orthorhombic FrCuZrSe3 (space group Cmcm, orthorhombic)
functional: r2SCAN+rVV10
nearest neighbours (Cu–Se): 2.40 Å
nearest neighbours (Zr–Se): 2.72 Å
nearest neighbours (Fr–Se): 3.61 Å

monoclinic Ba6Bi2SbP (space group P21/c, monoclinic)
functional: r2SCAN+rVV10
nearest neighbours (Ba–P): 3.15 Å
nearest neighbours (Ba–Sb): 3.37 Å
nearest neighbours (Ba–Bi): 3.51 Å

C13H13N (space group P21)
functional: r2SCAN+rVV10
nearest neighbours (C–H): 1.08 Å
nearest neighbours (C–N): 1.32 Å
nearest neighbours (C–C): 1.37 Å

hexagonal Mg3Ag5In (space group P63/mcm, hexagonal)
functional: r2SCAN meta-GGA
nearest neighbours (Mg–Ag): 2.65 Å
nearest neighbours (Ag–Ag): 2.88 Å
nearest neighbours (In–In): 2.88 Å

monoclinic Li3Sc2TiS6 (space group C2/m, monoclinic)
functional: r2SCAN meta-GGA
nearest neighbours (Ti–S): 2.48 Å
nearest neighbours (Sc–S): 2.56 Å
nearest neighbours (Li–S): 2.61 Å

orthorhombic Mg2Pt3Al9 (space group Cmcm, orthorhombic)
functional: r2SCAN meta-GGA
nearest neighbours (Pt–Al): 2.53 Å
nearest neighbours (Mg–Al): 2.96 Å

triclinic C10H20O4 (space group P-1, triclinic)
functional: r2SCAN+rVV10
nearest neighbours (H–O): 0.99 Å
nearest neighbours (C–H): 1.09 Å
nearest neighbours (C–O): 1.41 Å
nearest neighbours (C–C): 1.53 Å

orthorhombic NiPd2B (space group Pmma, orthorhombic)
functional: r2SCAN meta-GGA
nearest neighbours (Ni–B): 2.10 Å
nearest neighbours (Pd–B): 2.10 Å

orthorhombic V2PtN (space group Cmcm, orthorhombic)
functional: r2SCAN meta-GGA
nearest neighbours (V–N): 1.97 Å
nearest neighbours (V–Pt): 2.60 Å

rhombohedral AgSn2SeS3 (space group R-3m, rhombohedral)
functional: r2SCAN+rVV10
nearest neighbours (Ag–S): 2.46 Å
nearest neighbours (Sn–S): 2.61 Å
nearest neighbours (Ag–Se): 2.73 Å

trigonal FrK2At3 (space group P-3m1, trigonal)
functional: r2SCAN+rVV10
nearest neighbours (K–At): 3.61 Å
nearest neighbours (Fr–At): 3.95 Å

monoclinic K2CdZrO4 (space group P2/m, monoclinic)
functional: r2SCAN meta-GGA
nearest neighbours (Zr–O): 2.11 Å
nearest neighbours (Cd–O): 2.30 Å
nearest neighbours (K–O): 2.62 Å